DFT results

| Compound | Case | Theory | Remark | Result |
|---|---|---|---|---|
| O-site N dopant in amorphous InGaZnO (In/Ga/Zn = 1/1/2) | local environment of the original O: Zn–O 1.94 and 2.00 Å, In–O 2.12 Å, Ga–O 2.14 Å | HISS | a learned potential made the glass; not checked against measurements, and a related check on crystals missed; one site in one model | incorporation energy of ½N2 into the O vacancy (initial charge 0, final charge -1, Fermi energy at the CBM, negative if exothermic) -0.57 eV; incorporation energy of ½N2 into the O vacancy (initial charge +2, final charge -1, Fermi energy at the CBM, negative if exothermic) -2.40 eV |
| O-site F dopant in amorphous InGaZnO (In/Ga/Zn = 3/1/1) | on a host O site, original nearest neighbours Zn (2.00 Å), Zn (2.06 Å), In (2.12 Å) and In (2.21 Å) | HISS | a learned potential made the glass; not checked against measurements; one site in one model | incorporation energy of ½F2 into the O vacancy (initial charge 0, final charge +1, Fermi energy at the CBM, negative if exothermic) -5.14 eV; incorporation energy of ½F2 into the O vacancy (initial charge +2, final charge +1, Fermi energy at the CBM, negative if exothermic) -5.32 eV |
| F_O in a-Ga2O3 | O site, d(Ga–O) = 1.79, 1.86, 1.98 Å in the defect-free cell | DD-PBE0 | a learned potential made the glass; not checked against measurements; one site in one model | incorporation energy of ½F2 into the O vacancy (initial charge 0, final charge +1, Fermi energy at the CBM, negative if exothermic) -2.79 eV; incorporation energy of ½F2 into the O vacancy (initial charge +2, final charge +1, Fermi energy at the CBM, negative if exothermic) -6.49 eV |
| N on O's site in amorphous InGaZnO4 of low density (5.24 g/cm³) | at an O site originally bonded to Ga at 1.82 Å, In at 2.15 Å, In at 2.19 Å | DD-PBE0 | a learned potential made the glass; not checked against measurements, and a related check on crystals missed; one site in one model | incorporation energy of ½N2 into the O vacancy (initial charge 0, final charge -1, Fermi energy at the CBM, negative if exothermic) -0.06 eV; incorporation energy of ½N2 into the O vacancy (initial charge +2, final charge -1, Fermi energy at the CBM, negative if exothermic) -1.92 eV |
| O-site N dopant in amorphous InGaZnO (In/Ga/Zn = 5/1/3) | on a host O site, original nearest neighbours Zn (1.91 Å), Zn (1.98 Å), In (2.16 Å) and In (2.23 Å) | DD-PBE0 | a learned potential made the glass; not checked against measurements, and a related check on crystals missed; one site in one model | incorporation energy of ½N2 into the O vacancy (initial charge 0, final charge -1, Fermi energy at the CBM, negative if exothermic) -0.33 eV; incorporation energy of ½N2 into the O vacancy (initial charge +2, final charge -1, Fermi energy at the CBM, negative if exothermic) -0.31 eV |
| F-doped amorphous In-Ga-O (one F_O, In:Ga = 1:2) | site: O, original first shell: 3 Ga at 1.90/1.90/1.97 Å + 1 In at 2.54 Å | HSE06 hybrid DFT | a learned potential made the glass; not checked against measurements; one site in one model | incorporation energy of ½F2 into the O vacancy (initial charge 0, final charge +1, Fermi energy at the CBM, negative if exothermic) -4.53 eV; incorporation energy of ½F2 into the O vacancy (initial charge +2, final charge +1, Fermi energy at the CBM, negative if exothermic) -4.54 eV |
| O-site F dopant in amorphous InGaZnO (In/Ga/Zn = 2/1/1) | on the site of a host O formerly bound to In (2.10 Å), In (2.17 Å), In (2.19 Å) and In (2.38 Å) | HSE06 (relaxed in HSE06) | a learned potential made the glass; not checked against measurements; one site in one model | incorporation energy of ½F2 into the O vacancy (initial charge 0, final charge +1, Fermi energy at the CBM, negative if exothermic) -4.20 eV; incorporation energy of ½F2 into the O vacancy (initial charge +2, final charge +1, Fermi energy at the CBM, negative if exothermic) -4.98 eV |
| N-doped amorphous In-Zn-O (one N_O, In:Zn = 5:1) | O site, d(In–O) = 2.06, 2.13, 2.24 Å in the defect-free cell | HSE06 hybrid DFT | a learned potential made the glass; not checked against measurements, and a related check on crystals missed; one site in one model | incorporation energy of ½N2 into the O vacancy (initial charge 0, final charge -1, Fermi energy at the CBM, negative if exothermic) 1.47 eV |
| O-site N dopant in amorphous InGaZnO (In/Ga/Zn = 4/1/1) | on the site of a host O formerly bound to In (2.14 Å), In (2.18 Å), In (2.24 Å) and In (2.40 Å) | HSE06 hybrid DFT | a learned potential made the glass; not checked against measurements, and a related check on crystals missed; one site in one model | incorporation energy of ½N2 into the O vacancy (initial charge 0, final charge -1, Fermi energy at the CBM, negative if exothermic) 0.87 eV; incorporation energy of ½N2 into the O vacancy (initial charge +2, final charge -1, Fermi energy at the CBM, negative if exothermic) 0.48 eV |
| O-site Cl dopant in amorphous InGaZnO (In/Ga/Zn = 10/1/1) | first shell of the O site before the defect is introduced: Ga at 1.84 Å, In at 2.04 and 2.14 Å | HISS | a learned potential made the glass; not checked against measurements; one site in one model; includes a lasting rearrangement of the glass | incorporation energy of ½Cl2 into the O vacancy (initial charge 0, final charge +1, Fermi energy at the CBM, negative if exothermic) -1.44 eV; incorporation energy of ½Cl2 into the O vacancy (initial charge +2, final charge +1, Fermi energy at the CBM, negative if exothermic) -2.02 eV |
| N-doped amorphous In-Zn-O (one N_O, In:Zn = 1:3) | site: O, original first shell: 3 Zn at 1.95/2.00/2.03 Å + 1 In at 2.05 Å | r2SCAN meta-GGA | a learned potential made the glass; not checked against measurements, and a related check on crystals missed; one site in one model | incorporation energy of ½N2 into the O vacancy (initial charge 0, final charge -1, Fermi energy at the CBM, negative if exothermic) 0.75 eV; incorporation energy of ½N2 into the O vacancy (initial charge +2, final charge -1, Fermi energy at the CBM, negative if exothermic) 0.76 eV |
| N-doped amorphous In-Ga-O (one N_O, In:Ga = 1:1) | O site originally coordinated by Ga (2.02 Å) and three In (2.09, 2.17 and 2.33 Å) | HSE06 (relaxed in HSE06) | a learned potential made the glass; not checked against measurements, and a related check on crystals missed; one site in one model | incorporation energy of ½N2 into the O vacancy (initial charge 0, final charge -1, Fermi energy at the CBM, negative if exothermic) -0.16 eV; incorporation energy of ½N2 into the O vacancy (initial charge +2, final charge -1, Fermi energy at the CBM, negative if exothermic) -1.72 eV |
| O-site F dopant in amorphous InGaZnO (In/Ga/Zn = 3/1/2) | on a host O site, original nearest neighbours Zn (1.96 Å), Zn (2.05 Å), In (2.11 Å) and In (2.31 Å) | HISS | a learned potential made the glass; not checked against measurements; one site in one model | incorporation energy of ½F2 into the O vacancy (initial charge 0, final charge +1, Fermi energy at the CBM, negative if exothermic) -4.92 eV; incorporation energy of ½F2 into the O vacancy (initial charge +2, final charge +1, Fermi energy at the CBM, negative if exothermic) -4.97 eV |
| F-doped amorphous In-Zn-O (one F_O, In:Zn = 1:2) | first shell of the O site before the defect is introduced: Zn at 1.88 Å, In at 2.03 and 2.05 Å | HSE06 hybrid DFT | a learned potential made the glass; not checked against measurements; one site in one model | incorporation energy of ½F2 into the O vacancy (initial charge 0, final charge +1, Fermi energy at the CBM, negative if exothermic) -3.69 eV; incorporation energy of ½F2 into the O vacancy (initial charge +2, final charge +1, Fermi energy at the CBM, negative if exothermic) -4.74 eV |
| N on O's site in amorphous In-Ga-Zn oxide (In:Ga:Zn = 2:3:1) | at an O site originally bonded to Ga at 1.85 Å, Ga at 2.02 Å, In at 2.09 Å | DD-PBE0 | a learned potential made the glass; not checked against measurements, and a related check on crystals missed; one site in one model; includes a lasting rearrangement of the glass | incorporation energy of ½N2 into the O vacancy (initial charge 0, final charge -1, Fermi energy at the CBM, negative if exothermic) 0.49 eV; incorporation energy of ½N2 into the O vacancy (initial charge +2, final charge -1, Fermi energy at the CBM, negative if exothermic) -0.01 eV |
| F-doped amorphous In-Ga-O (one F_O, In:Ga = 3:1) | O site originally coordinated by Ga (1.95 Å) and three In (2.14, 2.26 and 2.45 Å) | HSE06 hybrid DFT | a learned potential made the glass; not checked against measurements; one site in one model | incorporation energy of ½F2 into the O vacancy (initial charge 0, final charge +1, Fermi energy at the CBM, negative if exothermic) -4.68 eV; incorporation energy of ½F2 into the O vacancy (initial charge +2, final charge +1, Fermi energy at the CBM, negative if exothermic) -4.27 eV |
| F on O's site in amorphous In-Ga-Zn oxide (In:Ga:Zn = 2:1:3) | mean over sites | HSE06 hybrid DFT | a learned potential made the glass; not checked against measurements | incorporation energy of ½F2 into the O vacancy (initial charge 0, final charge +1, Fermi energy at the CBM, negative if exothermic) -4.43 eV |
| N-doped amorphous Ga-Zn-O (one N_O, Ga:Zn = 1:5) | on the site of a host O formerly bound to Zn (1.89 Å), Zn (1.94 Å), Zn (1.96 Å) and Zn (2.19 Å) | HSE06 (relaxed in HSE06) | a learned potential made the glass; not checked against measurements, and a related check on crystals missed; one site in one model | incorporation energy of ½N2 into the O vacancy (initial charge 0, final charge -1, Fermi energy at the CBM, negative if exothermic) 0.67 eV; incorporation energy of ½N2 into the O vacancy (initial charge +2, final charge -1, Fermi energy at the CBM, negative if exothermic) -0.14 eV |
| O-site N dopant in amorphous InGaZnO (In/Ga/Zn = 1/3/2) | O site coordinated by one Ga (1.79 Å), two Zn (1.94, 2.10 Å) and one In (2.41 Å) in the pristine host | DD-PBE0 | a learned potential made the glass; not checked against measurements, and a related check on crystals missed; one site in one model | incorporation energy of ½N2 into the O vacancy (initial charge 0, final charge -1, Fermi energy at the CBM, negative if exothermic) 0.54 eV; incorporation energy of ½N2 into the O vacancy (initial charge +2, final charge -1, Fermi energy at the CBM, negative if exothermic) -2.04 eV |
| O-site N dopant in amorphous InGaZnO (In/Ga/Zn = 1/1/4) | first shell of the O site before the defect is introduced: Ga at 1.82 Å, Zn at 1.90 and 1.94 Å | HISS | a learned potential made the glass; not checked against measurements, and a related check on crystals missed; one site in one model | incorporation energy of ½N2 into the O vacancy (initial charge 0, final charge -1, Fermi energy at the CBM, negative if exothermic) -0.23 eV; incorporation energy of ½N2 into the O vacancy (initial charge +2, final charge -1, Fermi energy at the CBM, negative if exothermic) -1.32 eV |
| O-site F dopant in amorphous InGaZnO (In/Ga/Zn = 1/3/6) | O site coordinated by one Ga (1.85 Å), two Zn (1.96, 2.05 Å) and one In (2.63 Å) in the pristine host | r2SCAN meta-GGA | a learned potential made the glass; not checked against measurements; one site in one model | incorporation energy of ½F2 into the O vacancy (initial charge 0, final charge +1, Fermi energy at the CBM, negative if exothermic) -4.56 eV; incorporation energy of ½F2 into the O vacancy (initial charge +2, final charge +1, Fermi energy at the CBM, negative if exothermic) -4.14 eV |
| N_O in a-In2O3 | on the site of a host O formerly bound to In (2.17 Å), In (2.18 Å), In (2.29 Å) and In (2.37 Å) | DD-PBE0 | a learned potential made the glass; not checked against measurements, and a related check on crystals missed; one site in one model | incorporation energy of ½N2 into the O vacancy (initial charge +2, final charge -1, Fermi energy at the CBM, negative if exothermic) 2.78 eV |
| O-site F dopant in amorphous InGaZnO (In/Ga/Zn = 5/1/6) | first shell of the O site before the defect is introduced: Ga at 1.84 Å, In at 2.06 and 2.16 Å | HSE06 (relaxed in HSE06) | a learned potential made the glass; not checked against measurements; one site in one model; includes a lasting rearrangement of the glass | incorporation energy of ½F2 into the O vacancy (initial charge 0, final charge +1, Fermi energy at the CBM, negative if exothermic) -3.50 eV; incorporation energy of ½F2 into the O vacancy (initial charge +2, final charge +1, Fermi energy at the CBM, negative if exothermic) -4.29 eV |
| F-doped amorphous In-Ga-O (one F_O, In:Ga = 2:1) | first shell of the O site before the defect is introduced: Ga at 1.90 Å, In at 2.03 and 2.18 Å | HSE06 (relaxed in HSE06) | a learned potential made the glass; not checked against measurements; one site in one model | incorporation energy of ½F2 into the O vacancy (initial charge 0, final charge +1, Fermi energy at the CBM, negative if exothermic) -4.47 eV; incorporation energy of ½F2 into the O vacancy (initial charge +2, final charge +1, Fermi energy at the CBM, negative if exothermic) -4.14 eV |